Computed values

Compound, Space group, Case, Theory, Result
monoclinic Pd₂Te₂SeS, "P2₁, No. 4", "neutral vacancy on the Pd sublattice (VPd) (site 1 of 2), 24 atoms per supercell", HSE06 hybrid DFT, calculated electronic gap between occupied and empty levels 0.037 eV
hexagonal MoSi₂, -, "Cu incorporated on the Mo sublattice (CuMo), site fraction 1/9", DFT (PBEsol), calculated electronic gap between occupied and empty levels 0.000 eV
tetragonal Cs₂PtH₄, "P4₂/mnm, No. 136", "neutral vacancy on the H sublattice (VH) (site 2 of 2), 28 atoms per supercell", DD-r2SCANH, calculated electronic gap between occupied and empty levels 3.016 eV; net μ_spin per cell 1 μB; maximum atom-resolved spin moment 0.328 μB
ilmenite CdSnO₃, -, "Sc incorporated on the Sn sublattice (ScSn), site fraction 1/8", RS-DDH, calculated electronic gap between occupied and empty levels 0.000 eV; net μ_spin per cell 1 μB; maximum atom-resolved spin moment 0.169 μB